First-principles data

[r2SCAN+rVV10//rev-vdW-DF2] hydrogen loss from adsorbed CH2CHCHC (CH2CHCHC* → CHCHCHC* + H*) on the Ni/Si-terminated NiSi(010) slab with bulk axes b < a < c (remark: the same calculation in rev-vdW-DF2 missed its lab check): transition-state energy relative to the adsorbed reactant = 0.93 eV
[rev-vdW-DF2] reaction Sc(CH3NCH2)* → Sc* + CH3NCH2* on Sc/Si-terminated ScSi(010) (axes c < a < b) (remark: this method missed its lab check): transition-state energy relative to the adsorbed reactant = 1.85 eV
[rev-vdW-DF2] dissociation of adsorbed COOH to adsorbed CO and OH on Si-terminated HfSi(210) (lattice constants b < c < a) (remark: this method missed its lab check): transition-state energy relative to the adsorbed reactant = 0.24 eV
[optB88-vdW//rev-vdW-DF2] reaction MoHCp2* → MoH(Cp)* + (Cp)* on Mo/Si-terminated tetragonal MoSi2(110) (remark: the same calculation in rev-vdW-DF2 missed its lab check): transition-state energy relative to the adsorbed reactant = 0.46 eV
[RPBE//rev-vdW-DF2] the reaction PtO(Cp)* → PtO* + (Cp)* on Pt(111) (remark: an adsorbate's ring lies on the surface, and has nearly left its metal): transition-state energy relative to the adsorbed reactant = 0.71 eV
[r2SCAN+rVV10//rev-vdW-DF2] the reaction Ru(C6H6)(chd)* → Ru(cyclo[CCHCHCHCHCH])(chd)* + H* on Al/Ru-terminated RuAl(110), chd: 1,3-cyclohexadiene (remark: the same calculation in rev-vdW-DF2 missed its lab check; the slab's lower magnetic state isn't used): transition-state energy relative to the adsorbed reactant = 0.20 eV, apparent activation barrier, referenced to the gas-phase reactant = -1.07 eV
[rev-vdW-DF2] SiH3N(CH3)2* → SiH2N(CH3)2* + H* step on Si-terminated t-WSi2(112) at a CO precoverage of 9.6 nm⁻², supercell area of 1.24 nm² (remark: this method missed its lab check on clean surfaces' barriers; the surface itself rearranges; the layer rearranges into a lower form than its reference; an adsorbed state may be short-lived; the layer has a lower arrangement that the search missed; the barrier may be far too high, as the path may not begin at the reactant's lowest pose; the saddle has no imaginary mode on a rigid slab; counts from the reactant's rearranged layer; the search may have missed a lower arrangement of the layer; may include a further rebuilding of the surface; the layer is metastable): transition-state energy relative to the adsorbed reactant = 0.64 eV
[optB88-vdW//rev-vdW-DF2] reaction ScCp2Cl* → ScCpCl* + (Cp)* on Al/Sc-terminated Al3Sc(111) precovered with 10.3 H per nm², supercell area of 2.03 nm² (remark: the same calculation in rev-vdW-DF2 missed its lab check on clean surfaces' barriers; DFT didn't follow the whole path): transition-state energy relative to the adsorbed reactant = 1.00 eV
[r2SCAN+rVV10//rev-vdW-DF2] Mo(NH3)(PF3)4* decomposition to Mo(NH2)(PF3)4* + H* over Mo/N-terminated β-Mo2N(001) (remark: the same calculation in rev-vdW-DF2 missed its lab check): transition-state energy relative to the adsorbed reactant = 0.64 eV
[optB88-vdW//rev-vdW-DF2] the reaction SiH2I2* → SiH2I* + I* on Si-terminated Mo3Si(110) precovered with 14.8 F per nm², 1.35 nm² cell (remark: the same calculation in rev-vdW-DF2 missed its lab check on clean surfaces' barriers; the surface itself rearranges; the layer rearranges into a lower form than its reference; an adsorbed state may be short-lived; it may split as it lands; the layer has a lower arrangement that the search missed; counts from the reactant's rearranged layer; the top may be too high, as its layer is in a higher form than the reactant's; may include a further rebuilding of the surface; only an estimate, as no saddle converged): transition-state energy relative to the adsorbed reactant = 2.56 eV
[r2SCAN+rVV10//rev-vdW-DF2] reaction Al(CH3CH(CH2)CH3)I2* → AlI2* + CH3CH(CH2)CH3* on Al/Cu-terminated θ-CuAl2(101) (remark: the same calculation in rev-vdW-DF2 missed its lab check): transition-state energy relative to the adsorbed reactant = 0.75 eV, apparent activation barrier, referenced to the gas-phase reactant = -1.43 eV
[r2SCAN+rVV10//rev-vdW-DF2] reaction Ir(hfac)(CO)2* → Ir(hfac)(CO)* + CO* on Ir(100), hfac: hexafluoroacetylacetonate (remark: the same calculation in rev-vdW-DF2 missed its lab check; the barrier may be too low, as DFT didn't follow the whole path; it probably has a faster way to split): transition-state energy relative to the adsorbed reactant = 0.11 eV, apparent activation barrier, referenced to the gas-phase reactant = -4.13 eV